Calculated properties

crystal; symmetry; system; method; remark; result
a-In-Zn-O (cation ratio In:Zn = 1:5); -; "Zn atom (with a share of the trapped electrons; neighbours O at 1.90 and 2.11 Å; H at 1.60 Å; nearest metal Zn at 2.88 Å; 1.6 Å from the defect) at an O vacancy with one H 2.3 Å away (charge -1; as H on metal; the missing O was bonded to 1 In and 4 Zn; the metals nearest to the vacant site are Zn at 1.5 Å, Zn at 1.7 Å, Zn at 2.0 Å, Zn at 2.4 Å and In at 2.4 Å)"; HSE06 on r2SCAN geometries; "such values missed their lab check; a learned potential made the glass; it may ionize in a larger cell; metals trap two of the electrons, and in HSE06 such forms are almost never as stable as charge +1"; "⁶⁷Zn NQCC (C_Q) -40.5 MHz; ηQ 0.59"
4H-silicon carbide; P63mc, #186; phosphorus dopant on a silicon site paired with a vacancy on the silicon sublattice, on the hexagonal site of Si and the quasi-cubic site of Si, net spin 3 μB at charge 0 and 2 μB at charge -1, in a metastable form at charge 0; DD-r2SCAN; such barriers missed their lab check, and real ones can be far lower; "ΔEb for e⁻ capture (Marcus), initial charge state 0 1.38 eV; ΔEb for hole capture, q = -1 (classical, from potential energy curves along the configuration coordinate) 2.08 eV; nonradiative hole capture barrier in the Marcus approximation, charge state -1 before capture 1.94 eV"
diamond cubic silicon; -; indium substitutional paired with a sulfur substitutional, charge 0, spin 1/2, about C3v symmetry, nucleus: Si with 4 Si at 2.36 Å, 4.49 Å from the atom with the most spin, mean of 3 alike; DD-PBE0 on HSE06 geometries; probably depends on the cell's size; N↑ − N↓ in the atom's Voronoi cell 0.001 electrons
cubic boron nitride; -; oxygen dopant on a nitrogen site paired with the hydrogen interstitial, charge +1, spin 1/2, about C3v symmetry, nucleus: N with 4 B at 1.52 to 1.58 Å, 3.26 Å from the atom with the most spin, mean of 3 alike; HSE06; this charge is never the stable one; "¹⁴N principal hyperfine coupling constant (smallest in magnitude) 0.27 MHz; nitrogen-14 hyperfine interaction tensor eigenvalue with the middle absolute value 0.28 MHz; largest-magnitude principal component of the nitrogen-14 hyperfine interaction 1.10 MHz; core contribution to A_iso(¹⁴N) -0.09 MHz"
cubic magnesium oxide; Fm-3m, #225; palladium dopant on a magnesium site, charge +2, atom: O with 1 Pd at 2.03 Å and 5 Mg at 2.14 to 2.25 Å, 2.0 Å from the defect; r2SCAN; -; "O Bader charge q (ground state) -1.37 e; Bader charge difference Δq of O (defective minus pristine crystal) 0.30 e"
t-phase HfO2 (P42/nmc) anion-doped with Se on 1.56% of the anion sublattice; -; stress-free, Hf32O63Se cell; HSE06 on r2SCAN+rVV10 geometries; "not checked against measurements; the tetragonal cell is distorted, and is tetragonal only on average"; "ΔE_HOMO relative to the polar Pca2_1 phase, aligned at the anions -0.09 eV; conduction-band-minimum shift from the polar Pca21 phase's value, anion-aligned 0.21 eV"
amorphous In-Ga oxide (In:Ga = 1:5); -; "In atom (bonded to 4 O and 1 H; to 4 O without the defect; 2.02 Å from the defect) at interstitial H (charge -1; as H on metal; nearest metals Ga at 1.6 Å, In at 2.0 Å, In at 3.3 Å, Ga at 3.4 Å and Ga at 3.5 Å)"; r2SCAN; "not checked against measurements; a learned potential made the glass; usually not the lowest form at this charge; without the cell's charged background, about 0.2 eV higher per unit of positive charge; with the core hole its sign may differ"; "initial-state indium 1s core-electron binding energy minus its mean value in the film without defects 0.09 eV; initial-state contribution to the In 1s binding energy shift, referenced to the same atom with no defect present -0.12 eV"
gaseous LaCp2(SiH3); -; name: bis(cyclopentadienyl)(silyl)lanthanum; binary-encounter-Bethe (BEB) theory on Hartree-Fock orbitals with an ωB97M-V threshold; not checked against measurements; "electron-impact TICS at 50 eV 31.1 Å²; electron-impact TICS at 70 eV 32.1 Å²; electron-impact TICS at 100 eV 30.6 Å²; electron-impact TICS at 200 eV 23.6 Å²; electron-impact TICS at 500 eV 13.6 Å²; electron-impact TICS at 1000 eV 8.16 Å²"
a-InGaZnO4 functionalized with OH at 6.9 groups/nm²; -; "C atom (in C7H11NZr; bonded to 3 H and N; one of 2 alike) of the adsorbed product of the step O-H* + O-Zr(C5H5)(NMe2)2* → (O)2Zr(C5H5)(NMe2)* + HNMe2 (earlier: ZrCp(NMe2)3 binds at O-H and loses NMe2 as HNMe2), coverage 0.86 per nm²"; r2SCAN ΔSCF on r2SCAN+rVV10 geometries; "its lab check passed, but had no case like this; one small patch, and a learned potential made the glass; the surface is metastable, as it has a lower form; the product may have lower forms"; C 1s core-level binding energy (CLBE, from the surface's pre-adsorption vacuum level, aligned to one measured peak) 290.81 eV
a-In-Zn-O (cation ratio In:Zn = 2:1); -; "O atom (neighbours Zn at 2.04 Å (which has 4 O), In at 2.12 Å (5 O), In at 2.31 Å (5 O); 2.66 Å from the defect) at interstitial H (charge -1; as H on metal; nearest metals In at 1.9 Å, In at 2.0 Å, In at 2.2 Å, In at 3.0 Å and Zn at 3.3 Å)"; LAK ΔSCF on r2SCAN geometries; "not checked against measurements; a learned potential made the glass; usually not the lowest form at this charge; includes a lasting rearrangement of the glass; without the cell's charged background, about 0.2 eV higher per unit of positive charge"; O 1s core-level binding energy shift relative to the O average in the defect-free film -0.76 eV
HCl-exposed β-Si3N4(0001) with 6.0 OH/nm² and 6.0 NH/nm², after 2.7 HCl/nm² had adsorbed; -; removal of one surface atom as NH3(g), 1.50 nm² cell; HSE06//r2SCAN+rVV10; "not checked against measurements; a rebuilt layer, which a real surface needn't reach; an upper bound; the starting surface has a lower form"; removal energy of the most easily removed site found, with surface species providing any ligands 1.09 eV
an O vacancy with added H near the interface of amorphous HfO2 on amorphous Al2O3; -; 0.1 Å into the amorphous Al2O3 from interface 1; HISS; "one site in one model; the passivant doesn't stay bonded at the defect; the defect moves or rebonds away from this site; its depth differs with its charge; the same calculation in HSE06 missed its lab check"; Et − Ev (+3/+1), a-HfO2 4.31 eV
the reaction MoF5* → MoF4* + F* on Mo(110) precovered with 7.1 CH3 per nm²; -; 1.12 nm² cell; optB88-vdW//rev-vdW-DF2; "the same calculation in rev-vdW-DF2 missed its lab check on clean surfaces' barriers; the layer rearranges into a higher form than its reference, and a lower one may exist; the barrier may be too high, as the path starts above the reactants' lowest state"; activation barrier relative to the adsorbed reactant 0.51 eV
amorphous In-Ga-Zn oxide (In:Ga:Zn = 3:1:2); -; "O atom (bonded to 3 In and 1 Zn; 2.47 Å from the defect) at interstitial H (charge -1; as H on metal; nearest metals Zn at 1.7 Å, In at 1.9 Å, In at 2.2 Å, In at 2.8 Å and In at 3.2 Å)"; r2SCAN; "such values missed their lab check; a learned potential made the glass; usually not the lowest form at this charge; the sign means little, as η is near 1"; "¹⁷O quadrupole coupling C_Q (eQV_zz/h) -2.11 MHz; ηQ 0.91"
cubic cobalt disilicide; Fm-3m, #225; La dissolved, rich limits set by the pure elements or spontaneous vacancies, ignoring other compounds; RPBE on r2SCAN geometries; "the same calculation in r2SCAN missed its lab check; this route is in doubt"; "equilibrium activation energy Q for diffusion via Si vacancies in the Co-rich limit, measured from its lowest-energy site 0.94 eV; Si-rich equilibrium activation enthalpy of diffusion via V_Si, with its most stable site as the zero of energy 1.56 eV"
(NH2 + H)/AlN(10-10) at full coverage (one NH2 atop each surface Al, one H atop each surface N); -; "band of the bend of NH bonded to Al and Hf (mixed with the Hf-N stretch of NH bonded to Al and Hf; the higher in wavenumber of 2 such; one mode per cell) at the reacting site after the step N-H* + HfCl4 → N-HfCl3* + HCl, 0.9 nm² cell"; PBEsol; "not checked against measurements; the product may have lower forms"; IIR per cell (E ⊥ surface) 53 km/mol
Ti5Si3; P63/mcm; dissolved V, rich limits set by the pure elements or spontaneous vacancies, ignoring other compounds; PBEsol on r2SCAN geometries; not checked against measurements; "activation energy for interstitial diffusion at equilibrium under Ti-rich conditions, referenced to the most stable site 2.69 eV; activation energy for interstitial diffusion at equilibrium under Si-rich conditions, referenced to the most stable site 4.03 eV"
the reaction CF2CCHC(CF2)O* → CFCCHC(CF2)O* + F* on Al/Cu-terminated θ-CuAl2(101); -; -; harmonic transition-state theory on rev-vdW-DF2; this method missed its lab check on barriers; "log10 of the forward rate constant in s⁻¹ at 200 °C 8.1; log10 of the forward rate constant in s⁻¹ at 300 °C 8.8; log10 of the forward rate constant in s⁻¹ at 400 °C 9.3"
alpha-germanium selenide; -; copper interstitial, with the pure elements as reservoirs; HSE06; "a lower state may be missing; not checked against measurements"; charge-state +1 formation energy (EF at the VB maximum) -0.07 eV
β-Ga2O3 (010) surface without adsorbates; -; "Cl atom (in Cl2HSi; bonded to Si, and to Ga of the surface) of reacted SiHCl3 (split into Cl2HSi (on Ga and O) and Cl (on Ga)), coverage 0.73 per nm²"; r2SCAN ΔSCF on r2SCAN+rVV10 geometries; "not checked against measurements; the surface is metastable, as it has a lower form; other products may be lower"; "Cl 2p3/2 binding energy shift relative to Cl bonded to Si in gas-phase SiHCl3 0.05 eV; Cl 2p3/2 binding-energy shift excluding final-state relaxation, relative to Cl bound to Si in gaseous SiHCl3 1.51 eV; screening contribution to the Cl 2p3/2 binding energy shift with respect to Cl bound to Si in gaseous SiHCl3 -1.46 eV"
gaseous SiH2(AsH3); -; name: (arsine)dihydridosilicon; binary-encounter-Bethe (BEB) theory on Hartree-Fock orbitals with an ωB97M-V threshold; this method missed its lab check; maximum total ionisation cross section by electron impact 10.1 Å²
zinc blende indium phosphide; -; magnesium dopant on an indium site paired with an oxygen dopant on a phosphorus site, charge 0, C3v symmetry, local vibrational mode: the 2nd highest of 4, 2-fold degenerate, in a phonon gap; r2SCAN; -; "fraction of the mode's kinetic energy localized on the defect's O atom 0.51; fraction of the mode's kinetic energy on a nearby P atom (largest contribution among 3 such atoms) 0.04; fraction of the mode's kinetic energy on a nearby P atom (2nd largest contribution among 3 such atoms) 0.04; kinetic energy fraction of the mode localised on the largest contributor of the 3 P neighbours at 2.60 Å from the defect Mg 0.03; fraction of the mode's kinetic energy on a nearby P atom (3rd largest contribution among 3 such atoms) 0.03; squared amplitude of the normalized mass-weighted eigenvector on a P atom 2.60 Å from the defect Mg, 2nd largest of 3 such values 0.03"
aqueous conversion of [Ru(C2H7NO)(OH)(H2O)4]⁺ (octahedral, singlet, ligand bound by 1 amine N, protonated at alcohol O) to [Ru(C2H6NO)(H2O)4]⁺ (octahedral, singlet, ligand bound by 1 alcohol O and 1 amine N); -; "balanced by liquid water; ligand, in any protonation state: ethanolamine"; ωB97M-V/SMD//B3LYP-D4 with no outer waters; not checked against measurements; standard Gibbs free energy change at 25 °C -9.8 kJ/mol
N2H4(ads) → NH2NH(ads) + H(ads) on Me-amd-precovered (3.1 nm⁻²) Ru(0001); -; 1.59 nm² cell, Me-amd: N,N'-dimethylacetamidinate; optB88-vdW//rev-vdW-DF2; "the same calculation in rev-vdW-DF2 missed its lab check on clean surfaces' barriers; any barrier to entering the layer is left out"; transition-state energy referenced to the vapour-phase reactant 0.13 eV
EtOH adsorbed on bare GaSb(110); -; coverage 0.63 per nm², intact; r2SCAN+rVV10; -; "energy cost of deforming the surface to its adsorbed geometry 0.11 eV; ΔE_def of the adsorbate 0.03 eV; adsorbate-slab interaction energy, excluding deformation energies -1.12 eV; E_ads,nl (nonlocal dispersion part of the adsorption energy) -0.21 eV"
SiO2 (amorphous, surface OH: 4.1 nm⁻²); -; "band of the Si-C stretch of CH2 bonded to C and Si (mixed with the skeletal bend at Si bonded to C, two Cl and O; symmetric Si-O stretch of O bonded to two Si; one mode per cell) at the reacting site after the step O-H* + Si(nPr)Cl3 → O-Si(nPr)Cl2* + HCl, 1.5 nm² cell"; PBEsol; "not checked against measurements; one small patch, and a learned potential made the glass; the product may have lower forms"; IIR per cell (E ⊥ surface) 1.4 km/mol
ordered Hf0.5Zr0.5O2; Pc, #7; fluorine dopant on an oxygen site paired with the hydrogen interstitial, on the O site with 1 Hf + 2 Zr neighbours at a mean 2.11 Å, net spin 0 μB at charge 0 and 1 μB at charge -1; DD-r2SCAN; one charge is never the lowest (negative U); "trap level Et − Ev (0/-) 5.54 eV; trap depth Ec − Et (0/-) 0.79 eV"
bare Cu(111); -; O atom (bonded to C and Al, and to Cu of the surface) of intact adsorbed AlMe2(OiPr), coverage 0.67 per nm²; r2SCAN ΔSCF on r2SCAN+rVV10 geometries; its lab check passed, but had no case like this; EB(O 1s) (EF = 0, calibrated to one experimental line) 530.86 eV
oxidation of the SiF3-H Si-H bond by H2O2 in F⁻-containing aqueous solution; -; 3 further explicit waters, etchant at 1 mol/L, its parts already together, multistep oxidation; DLPNO-CCSD(T)/CBS//B3LYP-D4 plus ωB97M-V/SMD solvation; "this method missed its lab check; the change with temperature is unreliable"; lg(k/s⁻¹) per bond from Eyring theory at 80 °C and c(preassociated etchant) = 1 mol/L 0.5
reaction RuCl2(CO)3* → RuCl2(CO)2* + CO* on Al-terminated RuAl(100) precovered with 5.6 CH3 per nm²; -; 1.07 nm² cell; rev-vdW-DF2; "this method missed its lab check on clean surfaces' barriers; the layer rearranges into a higher form than its reference, and a lower one may exist; it binds differently on the clean surface"; difference in gas-referenced transition-state energy between the covered and clean surfaces (covered − clean) 2.05 eV
atom of hydrogen bound to the aluminum-terminated (110) face of Al3Ta already covered with 5.7 iodine atoms per square nanometer; -; 1.4 nm² cell; RPBE//rev-vdW-DF2; the same calculation in rev-vdW-DF2 missed its lab check on clean surfaces; "H2(g)-referenced formation energy -0.31 eV; adsorption energy penalty vs. the clean surface (positive = weaker binding) -0.46 eV"
wet-etch step in which NH3 in water breaks the Al-N bond of the AlN cluster model Al(OH)2(H2O)-NHAl(OH)2(H2O); -; 3 further explicit waters, etchant at 1 mol/L, a path on which the metal first binds the new group; ωB97M-V/SMD//B3LYP-D4; "this method missed its lab check; the metal has fewer neighbors than in many solids, so may react far more easily than its film; the metal may hold too few waters; ωB97M-V's barriers on metals are below measured ones; forms with a further bridge, which can be much lower, were left out"; log10 of the reaction rate per bond in 1/s from the Eyring equation at 25 °C with 1 M etchant 2.3